Simulation summary

crystalline MoAlC2 on amorphous HfO2; DFT-r2SCAN (remark: a learned potential made the glass); work function Φ of the detached electrode: 4.507 eV; unrelaxed Wad: 2.937 J m⁻²
TaPt3 on AlGaN2(000-1); DFT-r2SCAN; interfacial energy: 2.25 J m⁻²
AlGaN (Al fraction 0.4375)/GaN interface (substrate: GaN(10−10)); HSE06 + SOC; conduction band discontinuity ΔEc (positive if higher in GaN): -0.427 eV; computed energy gap of Al0.4375Ga0.5625N: 3.911 eV; computed energy gap of GaN: 3.222 eV
Zr in place of Ti at the interface of C49-TiSi2(010) on Si(001), 1.69×10¹⁴ per cm²; DFT-HSE06 (remark: the contact is strongly strained; an idealized interface; the same calculation in r2SCAN failed its lab check); substitutional impurity energy on the Ti site in the second atomic layer of C49-TiSi2, relative to the main interface site: 0.00 eV; E(X_Ti, bulk C49-TiSi2) − E(main interface site): 0.42 eV